r2SCAN run on amorphous multicomponent oxide with In, Ga and Zn cations in a mole ratio of 2:1:1, In atom (bonded to 6 O; 3.83 Å from the defect) at an O vacancy (charge +2; the missing O was bonded to 1 In, 1 Ga and 2 Zn; nearest metals Zn at 1.9 Å, Ga at 2.0 Å, In at 2.0 Å, Zn at 2.7 Å and Zn at 3.7 Å) (remark: such values missed their lab check, which had only other elements; a learned potential made the glass; includes a lasting rearrangement of the glass) finished: ¹¹⁵In quadrupole coupling C_Q (eQV_zz/h) = 169 MHz, electric field gradient asymmetry parameter = 0.23
ωB97M-V//ωB97X-D3(BJ) run on gas-phase dissociative ionization e⁻ + GeCl3(OiPr) → GeCl3 + OiPr⁺ (rearranged) + 2 e⁻ (remark: not checked against measurements) finished: thermochemical reaction threshold ΔE(0 K) = 9.25 eV
r2SCAN+rVV10//rev-vdW-DF2 run on fragmentation of surface-bound Mo(NH2)(CO) into surface-bound Mo(NH2) and CO on the (001) face of beta-Mo2N terminated by molybdenum and nitrogen (remark: this method puts whole depositions too far uphill) finished: reaction energy at infinite separation of the adsorbed species = 0.43 eV
DD-RSH-CAM run on Pb2ZrTiO6 (PZT 50/50) (No. 160), Sn_Zr defect (remark: this charge state isn't settled) finished: nearest-neighbor Sn-O distance (charge state +4) = 1.97 angstrom, Sn off-site displacement, q = +4 = 0.39 angstrom, nearest-neighbor Sn-O distance (charge state 0) = 2.02 angstrom, Sn off-site displacement, q = 0 = 0.13 angstrom, nearest-neighbor Sn-O distance (charge state -2) = 2.11 angstrom, Sn off-site displacement, q = -2 = 0.26 angstrom
ωB97M-V/SMD//B3LYP-D4 run on GeH(GeH3)2-H + HO2⁻ reaction (aqueous Ge–H oxidation, Ge cluster model), one-step oxidation pathway at c_etchant = 1 M, model with 3 additional explicit H₂O (remark: this method missed its lab check; B3LYP-D4 and ωB97M-V disagree, so the saddle may be misplaced; probably too high, as this functional overestimates saddles with a long O-O bond; ωB97M-V's barriers for Ge and SiGe are far above those from measured etch rates) finished: electronic part (gas phase) of the Gibbs activation barrier at 25 °C = 55.7 kJ mol⁻¹, continuum solvation contribution to the Gibbs energy of activation at 25 °C = 32.8 kJ mol⁻¹, ZPE correction to the activation free energy at 25 °C = -4.7 kJ mol⁻¹, thermal enthalpy contribution to the Gibbs free energy of activation at 25 °C = 3.0 kJ mol⁻¹, entropic contribution (−TΔS‡) to the Gibbs free energy of activation at 25 °C = 46.7 kJ mol⁻¹
RPBE ΔSCF on r2SCAN+rVV10 geometries run on clean Pt(111) surface, Cl atom (bonded to 3 Pt of the surface) of reacted SiMe3Cl (split into C3H9Si (on Pt) and Cl (on Pt)), coverage = 0.94/nm2 (remark: not checked against measurements; other products may be lower) finished: core-level Cl 2p3/2 binding-energy shift (relative to Cl bonded to Si in gaseous SiMe3Cl, after adding the adsorbate-free surface's work function) = -1.21 eV
PBE0-D3(BJ) on r2SCAN+rVV10 geometries run on organosilica glass (SiCOH) with Si:CH3 = 3:1 (model composition Si30C10O55H30), one Kr atom, guest in the most stable position of one cell, its centre 3.22 Å from the nearest atom of the empty glass, nearest guest–host pair Kr–H at 3.28 Å (remark: not checked against measurements; the glass is a bond-switching model) finished: insertion energy (from the gas phase, negative when bound) = -0.33 eV
PBEsol ΔSCF on r2SCAN+rVV10 geometries run on bare α-Al2O3(0001), surface O atom (bonded to 5 Al; 2.2 Å below the adsorbate-free surface's top heavy atom; one of 2 alike) beside reacted SiF2 (split into Si (on O) and 2 × F (on Al)), coverage 0.73 per nm² (remark: its lab check passed, but had no case like this; other products may be lower) finished: O 1s binding energy (referenced to the vacuum level of the adsorbate-free surface, calibrated to one measured line) = 535.83 eV, O 1s binding energy shift relative to the substrate peak = 0.37 eV
DD-RSH-CAM run on InP (indium phosphide), Pd_In defect (remark: less sure for a partly filled d or f shell; a charge may not be stable) finished: double acceptor level (2-/-) above Ev = 1.32 eV, double acceptor level (2-/-) below Ec = 0.13 eV
transition-state theory on r2SCAN+rVV10 run on α-cristobalite SiO2(101) with 4.9 single Si-OH groups per nm², reaction O-Ru(C5H5)* + H2 → O-RuH* + CpH (co-reactant's ligand exchange; following O-H* + RuCp2 → O-Ru(C5H5)* + CpH; the grafted Ru is bonded to one O and one OH of the surface), surface cell area 1.63 nm² (remark: this method missed its lab check on barriers; a spin crossing wasn't calculated; the products lie above the transition state) finished: log10 of the gas-surface reaction rate in s⁻¹ per free site at a reactant gas pressure of 1 Torr and 100 °C = -12.4, log10 of the gas-surface reaction rate in s⁻¹ per free site at a reactant gas pressure of 1 Torr and 200 °C = -9.1, log10 of the gas-surface reaction rate in s⁻¹ per free site at a reactant gas pressure of 1 Torr and 300 °C = -6.9, log10 of the gas-surface reaction rate in s⁻¹ per free site at a reactant gas pressure of 1 Torr and 400 °C = -5.4, log₁₀ of the first-order rate constant for reaction from the adsorbed state, in s⁻¹, at 100 °C = -7.6, log₁₀ of the first-order rate constant for reaction from the adsorbed state, in s⁻¹, at 200 °C = -3.3
optB88-vdW//rev-vdW-DF2 run on CH3CCH2 on the mixed aluminum/iridium-terminated IrAl (110) surface (remark: the same calculation in rev-vdW-DF2 missed its lab check) finished: energy of formation from CH4(g) and H2(g) = 2.42 eV
optB88-vdW//rev-vdW-DF2 run on the reaction SiN* → N* + Si* on Si-terminated C54-TiSi2(111) (remark: the same calculation in rev-vdW-DF2 missed its lab check) finished: transition-state energy relative to the adsorbed reactant = 0.57 eV
RPBE run on Ru (ruthenium), H_i defect, in the lowest-energy configuration along its migration path (remark: the same calculation in PBEsol missed its lab check) finished: relaxation volume = 2.3 Å3
PBEsol run on anatase TiO2 with 4 La for Ti and 2 O vacancies in 8 formula units, lowest arrangement found, stress-free, space group P21/c, the ideal anatase cell's axes a ≤ b (remark: the same calculation in PBEsol on the r2SCAN+rVV10 structure missed its lab check; the anatase cell is probably only metastable; the anatase cell is partly reconstructed) finished: optical dielectric constant ε_opt (E ∥ a) = 4.28, ε∞ (E ∥ b) = 4.12, high-frequency dielectric constant along c = 4.31
rev-vdW-DF2 run on CH3CH(CH3)NC(CH3)NC(CH)CH3 on the mixed aluminum/nickel-terminated NiAl (110) surface finished: shortest C-Al distance (adsorbate C, surface Al) = 2.00 angstrom, shortest C-Ni distance (adsorbate C, surface Ni) = 2.08 angstrom, shortest N-Al distance (adsorbate N, surface Al) = 1.97 angstrom, shortest N-Ni distance (adsorbate N, surface Ni) = 2.13 angstrom, longest C-C bond length in the adsorbate = 1.53 angstrom, length of the longest C-N bond within the adsorbed species = 1.48 angstrom
CCSD(T)//ωB97X-D3(BJ) run on gas-phase dissociative ionization e⁻ + GeEt2 → GeEt⁺ + C2H5 + 2 e⁻ (remark: not checked against measurements) finished: thermochemical reaction threshold ΔE(0 K) = 9.46 eV
PBE0-D3(BJ)//ωB97X-D3(BJ) run on gaseous SnF4(PMe3), name: tetrafluoro(trimethylphosphine)tin (remark: not checked against measurements) finished: first vertical ionization energy = 10.30 eV, adiabatic IE = 8.87 eV, adiabatic electron affinity Eea = 1.24 eV, anion VDE = 2.65 eV
HSE06 run on beta-Si3N4 (P63/m), Rh on Si's site, with the pure elements as reservoirs (remark: a hybrid suits this metal reservoir poorly; not checked against measurements) finished: formation energy E_f of the defect with charge -4 for a Fermi level at the top of the valence band = 22.18 eV
r2SCAN run on ordered Hf0.5Zr0.5O2 (No. 7), H_i–Va_O center, polar orthorhombic phase, Hf and Zr in alternate (001) planes, charge -1, at a 4-fold site of O, C1 symmetry, local vibrational mode: the 2nd highest of 2 finished: KE(defect H)/KE(mode) = 0.96
HSE06 on r2SCAN geometries run on amorphous multicomponent oxide with In, Ga and Zn cations in a mole ratio of 4:2:3, Ga atom (bonded to 4 O; 3.91 Å from the defect) at an O vacancy holding one H (charge -1; as H on metal; the missing O was bonded to 3 In; nearest metals In at 1.7 Å, In at 2.1 Å, In at 2.3 Å, Ga at 3.0 Å and Zn at 3.1 Å) (remark: such values missed their lab check; a learned potential made the glass; it may ionize in a larger cell; metals trap two of the electrons, and in HSE06 such forms are almost never as stable as charge +1) finished: ⁷¹Ga quadrupolar coupling constant C_Q = 21.4 MHz
r2SCAN-D4//ωB97X-D3(BJ) run on gas-phase ion-pair formation e⁻ + BMe(AsH3) → B(AsH3)⁺ + CH3⁻ + e⁻ (remark: not checked against measurements; a ground state's spin is unsure) finished: thermochemical reaction threshold ΔE(0 K) = 10.62 eV
rev-vdW-DF2//r2SCAN+rVV10 run on TiN(111) ending in a complete oxygen layer at the would-be nitrogen sites, with every third O atom bonded to H, reaction O-H* + Ru(EtCp)(NC4H4) → O-Ru(EtCp)* + pyrrole (Ru(EtCp)(NC4H4) = (ethylcyclopentadienyl)(pyrrolyl)ruthenium), 0.93 nm² surface unit cell (remark: not checked against measurements) finished: E(separated products) − E(separated reactants) = -0.06 eV
a mean-field microkinetic model on rev-vdW-DF2 (worse than guessing on published processes) run on Ni(acac)2/SiH2Cl2 thermal ALD process for NiSi2 on Si-terminated NiSi2(111), doses: 10 Pa for 2 s then 100 Pa for 10 s, with 5 s purges, acac: acetylacetonate (remark: this model missed its lab check; the model has no sink for the precursor's carbon, so any that stays limits growth; saturation is unsure, as dense layers rebuild the surface; no growth of NiSi2, with solid SiO2 favoured; that may be false, as this functional puts deposition too far uphill) finished: net GPC (Ni, 200 °C) = 0.00 atoms/nm², net GPC (Si, 200 °C) = 0.00 atoms/nm², net GPC (Ni, 400 °C) = 0.00 atoms/nm², net GPC (Si, 400 °C) = 0.00 atoms/nm²
HSE06 on r2SCAN geometries run on amorphous indium zinc oxide with an atomic In:Zn ratio of 2:1, In atom (bonded to 5 O at 2.10 to 2.18 Å), undefected host, quenched structure no. 2 (remark: such values missed their lab check, which had only other elements; a learned potential made the glass) finished: ¹¹⁵In quadrupole coupling C_Q (eQV_zz/h) = -113 MHz